Computed values

Crystal; System; Method; Remark; Result
a-HfSiO4; reaction Hf-O + HCl → Hf-Cl + H-O of one molecule with one Hf-O bond, mean over 3 typical bonds; PBE0-D3(BJ) on r2SCAN+rVV10 geometries; "the same calculation in r2SCAN+rVV10 missed its lab check on reaction energies; a learned potential made the glass; the search is unsure in glasses with a metal; many such bonds gave no path; at some sites the attacked bond doesn't fully break"; energy change on reaction, starting from the free gas and the gas-free glass (negative when favoured) 0.54 eV
the reaction SiBr2Cl* → SiBr2* + Cl* on Si-terminated hexagonal MoSi2(10-11); -; optB88-vdW//rev-vdW-DF2; "not checked against measurements; the surface itself rearranges"; reaction energy at infinite separation of the adsorbed species -0.82 eV
(0001) surface of titanium carrying 0.8 F per nm² on the terrace; etch step *Ti + *F → TiF(g) (the Ti is an adatom, and takes F from the terrace), 1.19 nm² cell; r2SCAN+rVV10; "not checked against measurements; r2SCAN+rVV10's magnetism here may be an artefact; the open-shell product is less sure"; "reaction energy with the separated products as the final state 4.48 eV; energy change on desorption of the gaseous product 4.15 eV"
the reaction C2H4* → CH2CH* + H* on Si-terminated IrSi(011) (axes b < a < c); -; RPBE//rev-vdW-DF2; not checked against measurements; reaction energy at infinite separation of the adsorbed species 0.21 eV
reaction CuI* + SiH3* → Cu* + SiH3I* on Cu(111); -; r2SCAN+rVV10//rev-vdW-DF2; this method puts whole depositions too far uphill; reaction energy at infinite separation of the adsorbed species 1.08 eV
a-HfO2 slab with 6.7 surface OH per nm²; "reaction O-H* + HfCp(NMe2)3 → O-Hf(C5H5)(NMe2)2* + HNMe2 (HfCp(NMe2)3 = (cyclopentadienyl)tris(dimethylamido)hafnium) at a full inhibitor layer of methanethiol (bound by MeSH + OH* → CH3S* + H2O; 3.3 per nm²), 1.19 nm² cell"; HSE06-D3(BJ)//r2SCAN+rVV10; "not checked against measurements; one patch of a glass that a learned potential made"; reaction energy between isolated reactants and isolated products -0.75 eV
a-Al2O3 slab with 7.2 surface OH per nm²; reaction O-H* + MoCp2H2 → O-MoH2(C5H5)* + CpH (MoCp2H2 = bis(cyclopentadienyl)dihydridomolybdenum), 1.11 nm² cell; r2SCAN+rVV10; "not checked against measurements; one patch of a glass that a learned potential made; the slab has a lower form"; "reaction energy to the adsorbed products, relative to the separated reactants -0.05 eV; reaction energy between isolated reactants and isolated products 0.65 eV; gaseous product desorption energy 0.71 eV"
a-SiO2 slab with 4.1 surface OH per nm²; "reaction O-[C3H9Si]* + HfCp(OMe)3 → O-Hf(C5H5)(OMe)2* + [C3H9Si]OMe (HfCp(OMe)3 = (cyclopentadienyl)trimethoxohafnium) at a full inhibitor layer of (dimethylamino)trimethylsilane (bound by SiMe3(NMe2) + H* → SiC3H9* + C2H7N; 2.8 per nm²), less one molecule per cell,, 1.45 nm² cell"; rev-vdW-DF2//r2SCAN+rVV10; "not checked against measurements; one patch of a glass that a learned potential made; the slab has a lower form"; reaction energy to the adsorbed products, relative to the separated reactants 0.23 eV
(110) surface of tungsten carrying 3.5 I per nm² on the terrace; etch step *WI + *I → WI2(g) (the W is an adatom, and takes I from the terrace), 1.13 nm² cell; r2SCAN+rVV10; "not checked against measurements; another form of the site takes a further ligand with no barrier; the open-shell product is less sure"; reaction energy with the separated products as the final state 7.32 eV
decomposition of adsorbed CH2NH to adsorbed CH2 and adsorbed NH on the Pt(111) surface; -; RPBE//rev-vdW-DF2; not checked against measurements; reaction energy at infinite separation of the adsorbed species 0.13 eV
the reaction MoCl5* + H* → MoCl4* + HCl* on Si-terminated Mo5Si3(110); -; optB88-vdW//rev-vdW-DF2; "this method puts whole depositions too far uphill; a bond is so stretched that an adsorbate may be little more than its pieces"; reaction energy at infinite separation of the adsorbed species 0.75 eV
clean (0001) facet of Ru; reaction AlCl3 → AlCl2* + Cl*, 1.01 nm² cell; RPBE//r2SCAN+rVV10; not checked against measurements; reaction energy to the adsorbed products, relative to the separated reactants -1.25 eV
SiBr2Cl2* → SiBr2Cl* + Cl* on the Si-terminated NbSi2(10-12) surface; -; rev-vdW-DF2; not checked against measurements; reaction energy at infinite separation of the adsorbed species -1.37 eV
amorphous Si3N4 with 4.3 NH2 and 4.3 NH per nm²; "reaction Mo(CO)6 → Mo(CO)5* + CO at a full inhibitor layer of HCOOH (bound by HCOOH + NH2* → CHO2* + NH3; 4.3 per nm²), 1.16 nm² cell"; r2SCAN+rVV10; "not checked against measurements; its edge-sharing tetrahedra may be unusually reactive; one patch of a glass that a learned potential made; the slab has a lower form"; reaction energy to the adsorbed products, relative to the separated reactants 0.51 eV
reaction Co(EtCp)2* + H* → Co(EtCp)* + EtCpH* on Al/Co-terminated CoAl(110); EtCpH: 1-ethylcyclopentadiene; optB88-vdW//rev-vdW-DF2; this method puts whole depositions too far uphill; reaction energy at infinite separation of the adsorbed species -1.12 eV
reaction SiH* → H* + Si* on Ru/Si-terminated CsCl-type RuSi(110); -; rev-vdW-DF2; not checked against measurements; reaction energy at infinite separation of the adsorbed species 0.17 eV
formation of HCN* and an adsorbed hydrogen atom from CHNH* on silicon-terminated C49-type TiSi2(021) (Miller indices for a < c < b); -; RPBE//rev-vdW-DF2; not checked against measurements; reaction energy at infinite separation of the adsorbed species 0.06 eV
HCOOH* dissociation to CHOH* + O* on Br/Mo(110) with 5.3 Br atoms/nm²; 1.12 nm² cell; r2SCAN+rVV10//rev-vdW-DF2; "not checked against measurements; the layer rearranges into a higher form than its reference, and a lower one may exist; an adsorbed state may be short-lived"; reaction energy at infinite separation of the adsorbed species -0.92 eV
hydrogenated amorphous SiCN with 21 atomic percent hydrogen (simulated as Si46N32C26H28); reaction Si-N + HF → Si-F + H-N of one molecule with one Si-N bond, at one 1.79 Å bond picked for a low product, with the attacked Si bonded to 1 H and 3 N, and the leaving N to 3 Si at angles of 89° and 120° to the bond; rev-vdW-DF2 on r2SCAN+rVV10 geometries; "the same calculation in r2SCAN+rVV10 missed its lab check on reaction energies; the glass is a bond-switching model; this glass's gap and easiest reactions may be those of defects"; energy change on reaction, starting from the free gas and the gas-free glass (negative when favoured) -1.95 eV
dissociation of SiCl3OCH(CH2N(CH3)2)(CH3)* into dmap* and SiCl3* on the Si-terminated NiSi2(111) surface; dmap: 1-dimethylamino-2-propoxide; r2SCAN+rVV10//rev-vdW-DF2; not checked against measurements; reaction energy at infinite separation of the adsorbed species -0.78 eV
AlH(CH3)2F* → Al(CH3)2F* + H* on the Al-terminated Al3Ta(110) surface; -; optB88-vdW//rev-vdW-DF2; this method puts whole depositions too far uphill; reaction energy at infinite separation of the adsorbed species 0.37 eV
H-passivated Si(110); reaction H* + H* → H2(g) (recombinative desorption) at two top atoms that surface each other across a trough (Ge-H and Ge-H), 1.25 nm² cell; rev-vdW-DF2//r2SCAN+rVV10; not checked against measurements; "energy change of reaction, final state = separated products 1.59 eV; reaction energy ΔE before by-product desorption, products adsorbed 1.57 eV; ΔE_des of the gaseous product 0.03 eV"
the reaction AlHCl* → AlH* + Cl* on Rh(111); -; RPBE//rev-vdW-DF2; "this method puts whole depositions too far uphill; a bond is so stretched that an adsorbate may be little more than its pieces"; reaction energy at infinite separation of the adsorbed species 0.97 eV
hydrogenated amorphous SiCN with 39 atomic percent hydrogen (simulated as Si36N22C28H54); reaction Si-N + HCl → Si-Cl + H-N of one molecule with one Si-N bond, at one 1.79 Å bond picked for a low product and as typical, with the attacked Si bonded to 4 N, and the leaving N to 3 Si at angles of 112° and 127° to the bond; r2SCAN on r2SCAN+rVV10 geometries; "the same calculation in r2SCAN+rVV10 missed its lab check on reaction energies; the glass is a bond-switching model"; energy change on reaction, starting from the free gas and the gas-free glass (negative when favoured) -1.47 eV
dissociation step *CCCC → *CCC + *C on the Si-terminated (110) facet of Mo3Si; -; r2SCAN+rVV10//rev-vdW-DF2; not checked against measurements; reaction energy at infinite separation of the adsorbed species 1.06 eV
SrTiO3(001) (tetragonal phase, TiO2 termination, no adsorbates); "etch step *OH + *OH → *O + H2O(g) (H2O forming from OH and a neighbouring OH; once the site has reacted with 2 HBr), 1.21 nm² cell"; rev-vdW-DF2//r2SCAN+rVV10; "not checked against measurements; other bonds change too; the initial surface may have a lower form"; reaction energy to separated products at the most favorable site found 1.26 eV
reaction ScBr* → Sc* + Br* on Al/Sc-terminated Al3Sc(111) precovered with 13.8 Al per nm²; 1.16 nm² cell; r2SCAN+rVV10//rev-vdW-DF2; this method puts whole depositions too far uphill; reaction energy at infinite separation of the adsorbed species 1.29 eV
reaction between adsorbed acetylacetonate and adsorbed atomic oxygen forming CH3C(O)CHC(CH2)O* and OH* on Co(0001); acac: acetylacetonate; optB88-vdW//rev-vdW-DF2; not checked against measurements; reaction energy at infinite separation of the adsorbed species 0.29 eV
scission of SiF2CH3* into SiFCH3* and F* on the (100) face of the δ phase of Ni2Si terminated by Ni (axes b < a < c); -; r2SCAN+rVV10//rev-vdW-DF2; not checked against measurements; reaction energy at infinite separation of the adsorbed species 0.57 eV
otherwise H-covered Si(110); reaction Ge2H6(g) → Ge2H5* + H* (dissociative adsorption) at two bonded surface atoms (bare Si and bare Si), 1.25 nm² cell; rev-vdW-DF2//r2SCAN+rVV10; "not checked against measurements; other bonds change too; the product isn't quite the equation's"; reaction energy from separated reactants to product -1.33 eV
clean Ge(001)-2×1; reaction 2 As (top layer) → As2(g) + a dimer vacancy (desorption of a group V dimer) at the two atoms of one dimer (bare As and bare As), 2.56 nm² cell; HSE06-D3(BJ)//r2SCAN+rVV10; not checked against measurements; energy change of reaction, final state = separated products 5.03 eV
the reaction Al(iPr-amd)I2* → Al(iPr-amd)I* + I* on Al-terminated θ-CuAl2(001); iPr-amd: N,N'-diisopropylacetamidinate; r2SCAN+rVV10//rev-vdW-DF2; this method puts whole depositions too far uphill; reaction energy at infinite separation of the adsorbed species -0.18 eV